Simulation summary

Sc$_{5}$SbTe$_{4}$ (I4/m, tetragonal), $\mathrm{Br_{Te}}$, site fraction 1/12
functional: hybrid DFT (HSE06)
DOS near E$_{F}$ (about ±0.4 eV): 0.555 states/eV per atom